Simulation summary

compound  space group  system  experimental value  theory  remark  ionization potential [eV]
W2MoS4Se2  -  sheet  -  DFT (PBEsol)  -  5.59
stishovite (SiO2)  -  (001) surface, film 8.1 angstroms in thickness  SiO2 (amorphous): ionisation energy = 9.4 eV  r2SCAN meta-GGA  -  7.08
MgZn3O4  R-3m  (11-20) surface, film 7.6 angstroms in thickness  -  r2SCAN meta-GGA  -  5.00
In2Al3P4As  Imm2  (100) surface, 6.0 Å film  -  DFT (PBEsol)  -  5.45
Ga3As2Sb  P3m1  (11-20) surface, 8.2 Å film  -  r2SCAN meta-GGA  -  5.04
AlGaP2  P3m1  (11-20) surface, film 3.9 angstroms in thickness  -  DFT (PBE)  -  5.87
LuScO3  P3m1  (11-20) surface, film 5.1 angstroms in thickness  -  DFT-LDA  -  4.52
CdI2  R-3m  freestanding sheet, 1 ML  -  PBE+D3  -  6.31
Be2YN2Br  P-6m2  (11-20) surface, film 4.7 angstroms in thickness  -  DFT (PBE)  doubtful: the cells may differ in a second way, such as a distortion that only some of them made, so their differences needn't come from the stated change  4.06
NaFeF3  Cmcm  (110) surface, film 12.1 angstroms in thickness  -  DFT (PBE)  -  3.96
InS  P63/mmc  freestanding sheet, 1 ML  -  PBE+D3  -  6.53
GeO2  -  (0001) film, about 10 Å thick  -  DFT (PBEsol)  -  8.29
tetragonal HfO2  -  (100) surface, film 8.9 angstroms in thickness  -  DFT (PBE)  -  5.07
1T-PtSe2  -  freestanding sheet, layer count 2  -  DFT (PBE)  -  4.71
Ga2AlSb3  Imm2  (100) surface, 8.8 Å film  -  HSE06@PBE  -  4.92
Mg2PCl  P-6m2  (11-20) surface, film 9.0 angstroms in thickness  -  DFT-LDA  -  5.22
Mo2S3Se  P21/m  freestanding sheet, 1 ML  -  DFT-LDA  doubtful  5.79
zinc-blende HgSe  F-43m  (110) surface, film 13.0 angstroms in thickness  HgSe (F-43m): ionisation energy = 5.8 eV (photoelectric threshold)  r2SCAN meta-GGA  -  5.50
CsNiCl3  P63/mmc  (11-20) surface, film 10.6 angstroms in thickness  -  DFT (PBEsol)  -  5.20
MgZnO2  P3m1  (11-20) surface, film 6.5 angstroms in thickness  -  optB86b-vdW  -  5.94
Mo3SSe3Te2  Cm  sheet, 1 layer  -  PBE+D3(BJ)  doubtful  5.19
wurtzite GaP  -  (11-20) surface, film 5.8 angstroms in thickness  GaP (F-43m): ionisation energy = 6.01 eV  HSE06@PBE  -  6.11
rock-salt SrSe  Fm-3m  (110) surface, 19.7 Å film  -  HSE06@PBE  -  4.74
ScAlO3  R3c  (11-20) surface, 10.2 Å film  -  r²SCAN+D3(BJ)  -  6.93